formula  space group  case  method  remark  result
HfTiSi  P4/nmm, tetragonal  -  r2SCAN+SOC  -  ΔEf -0.78 eV atom⁻¹
YFe4Sn6  I-42m  (001) surface, 9.4 Å film  BEEF-vdW  -  N(E) within ~0.2 eV of EF 0.748 states/eV per atom; spin polarization ratio near the Fermi energy -12.43 %; maximum spin magnetic moment on a single atom 2.387 Bohr magnetons
(100)-oriented SrCo2Ga2 surface  P4/nmm, tetragonal  4.2 Å thick film  HSE  doubtful  vacuum work function 2.56 eV
Li3LuBr6  C2, monoclinic  neutral V_{Br} (site 2 of 3), 30-atom simulation cell  mBEEF  -  M_tot per cell 1 Bohr magnetons; maximum spin magnetic moment on a single atom 0.205 Bohr magnetons
Y6ZnSe5  C2/m, monoclinic  neutral V_{Se} (site 2 of 3), 36-atom simulation cell  HSE12s  -  N(E) within ~0.4 eV of EF 0.337 states/eV per atom
Y5RuCu4  -  film, in (110) orientation,, thickness ~7 Å, Au replacing the outermost Cu atoms  HSE  -  N(E) within ~0.2 eV of EF 0.606 states/eV per atom
Zr6FeBi2  P31m, trigonal  neutral Zr_{Bi}, 27-atom simulation cell  HSE  -  N(E) within ~0.4 eV of EF 0.717 states/eV per atom
(010)-oriented Y2FeIrGa4 surface  Amm2, orthorhombic  8.4 Å thick film  HISS  not the ground state  vacuum work function 4.08 eV